* Ti3SiO8 (space group I-42m, no. 121): r²SCAN mean atomic volume 9.3 Å3/atom
* Be2ZnTe3 (space group Cc, no. 9), temperature: 300, mass of: Be, mass: 27.0: Boltzmann equation in r2SCAN, with Be's mass set to 27 directionally averaged κ_L at 300 K from the r2SCAN phonon BTE with one element's mass altered 17.00 W m⁻¹ K⁻¹, lattice thermal conductivity along the most conductive direction at 300 K (BTE, r2SCAN, atomic mass of one element changed) 17.96 W m⁻¹ K⁻¹, lowest directional κ_L at 300 K (r2SCAN, phonon BTE, mass of one element altered) 15.84 W m⁻¹ K⁻¹, ratio of maximum to minimum directional lattice thermal conductivity at 300 K from the Boltzmann transport equation with r2SCAN and an altered atomic mass for one element 1.13, orientationally averaged lattice thermal conductivity κ_l at 300 K with monoisotopic elements and mass substitution on one species (Peierls–Boltzmann equation, r2SCAN) 18.12 W m⁻¹ K⁻¹, average phonon linewidth-to-frequency ratio at 300 K from the r2SCAN Boltzmann transport equation with the mass of one element modified 0.56 %
* Hf2N2S (space group Immm, no. 71), (011) face: r2SCAN+rVV10 IP 5.83 eV
* Zn2Co (space group I41/amd, no. 141): r²SCAN maximum local magnetic moment 1.71 μB, magnetic polarization J 0.51 T, magnitude of the spin polarisation P at the Fermi energy 33 %, min(E_non-FM) − E_FM 38 meV per magnetic atom
* LaAg8Al4 (space group I4/mmm), (321) surface: r²SCAN surface energy σ 1.16 J/m^2
* Ta3LaO9 (space group P21/m, no. 11): HSE06 magnetization M 0.00 Bohr magnetons per atom
* sulvanite-type TaCu3Se4: r2SCAN+rVV10 (remark: without LO-TO splitting) highest Γ-point phonon frequency 281 cm⁻¹
* Pd3RbO6 (space group C2/m, no. 12): an independent-particle absorption spectrum (r2SCAN, shifted to HSE06's gap) static birefringence Δn (IPA) 0.577, spread of the absorption onset energy E_onset between polarisations 0.07 eV, long-wavelength refractive index (IPA) 2.37, IPA optical dielectric constant 5.62, maximum theoretical power conversion efficiency (PCE) of a solar absorber layer 50 nm thick 8.8 %, calculated energy of the absorption threshold above the fundamental gap 0.09 eV
* In2NiCa (space group Cmcm, no. 63), element: In: r2SCAN, harmonic single-axis r.m.s. atomic displacement √⟨u²⟩ of In at T = 298 K (r2SCAN meta-GGA) 0.094 Å
* Ni3MgP2 (space group C2/m, no. 12), (11-3) face, non-spin-polarized: r²SCAN vacuum work function 4.62 eV
* Sc2CaO4 (space group Pnma, no. 62): r²SCAN static ε_r 20.0
* RhBiTe (space group P213, no. 198), temperature: 600, bands: hse06, doping: 20: Boltzmann transport at a constant relaxation time (r2SCAN's bands fitted to HSE06's, with spin-orbit coupling) p-type Seebeck coefficient S (CRTA, p = 10²⁰ cm⁻³, T = 600 K) 234 μV K⁻¹, transport effective mass of holes for p = 10²⁰ cm⁻³ at 600 K 0.38 m₀, complexity factor N_v*K* at a hole doping level of 10²⁰ cm⁻³ and T = 600 K 7.1, maximum p-type power factor at 600 K (τ = 10 fs) 57.6 μW/(cm K²), p-type PF_max (best axis, 600 K, τ = 10 fs) 57.6 μW/(cm K²), p-type power factor anisotropy at 600 K (best-axis peak over worst-axis value at the same doping) 1.0
* Mo2Ba3O9 (space group C2/c, no. 15): HSEsol electronic contribution to the dielectric constant 4.38, lowest optical phonon frequency at Γ 39 cm⁻¹, maximum phonon frequency ω_max at Γ (with NAC) 912 cm⁻¹
* Au3Pt (space group R-3m, no. 166): r²SCAN ρ 19.33 g/cm³, decomposition energy ΔE_d (compound minus competing phases) 10 meV/atom, crystal binding energy relative to isolated atoms 3.98 eV atom⁻¹, DOS at E_F 0.37 per eV per atom
* TaOsSb (space group F-43m): r²SCAN ρ 13.78 g/cm³, decomposition energy ΔE_d (compound minus competing phases) -78 meV/atom, crystal binding energy relative to isolated atoms 6.49 eV atom⁻¹
* HfTa2 (space group P63/mmc), (0001) surface: r²SCAN surface energy σ 2.35 J/m^2
* NaMnSi2O6 (space group C2/c): r2SCAN+U mean free path at which the normalized cumulative κ_ph reaches 0.5 at 300 K in r²SCAN+U BTE calculations 38.3 nm, Γ_4ph/Γ_total of heat-carrying phonons at 300 K (r2SCAN+U, BTE) 9.7 %
* GaFeBi2O6 (space group R3, no. 146), (02-21) face: r2SCAN+U surface energy σ 0.95 J/m^2
* ilmenite-type SnZnO3 (space group R-3, no. 148): r²SCAN static ε_r 13.8
* FeCu2O4 (space group Imma, no. 74): r2SCAN+U bulk elastic modulus 165 GPa
* InAg3Ba3 (space group Cmcm, no. 63), (021) face: r²SCAN surface energy σ 0.51 J/m^2
* Mg6MnO8 (space group Fm-3m): r2SCAN+U mean atomic volume 9.8 Å3/atom
* CoHfGe (space group Pnma, no. 62): Meep, on r2SCAN polarization extinction ratio (PER) of the wire grid at 365 nm 30.6 dB, transmission of the wire grid at 365 nm 65 %
* VTi3N4 (space group Pm-3m, no. 221): r²SCAN formation energy -1.79 eV atom⁻¹
* wolframite WNiO4: r2SCAN+U, with HSE06's ε∞ maximum phonon frequency ω_max at Γ (with NAC) 902 cm⁻¹
* BeLuGe (space group P-6m2, no. 187): r2SCAN, from the Fermi surface average plasma frequency 4.97 eV
* CuCaSeF (space group P4/nmm, no. 129): r2SCAN+rVV10 formation energy -2.25 eV atom⁻¹
* Ga2CuAsTe2 (space group Cmc21, no. 36): r2SCAN+rVV10 formation energy -0.26 eV atom⁻¹
* ScLuN2 (space group R-3m, no. 166): HSE06 formation energy -1.94 eV atom⁻¹
* ZnSr2SbP (space group Cmc21, no. 36): r²SCAN magnetization M 0.00 Bohr magnetons per atom
* Cu3AsSe2S2 (space group Pmn21, no. 31): r²SCAN mean atomic volume 19.7 Å3/atom
* AsPO5 (space group P212121): HSE06 static ε_r 7.6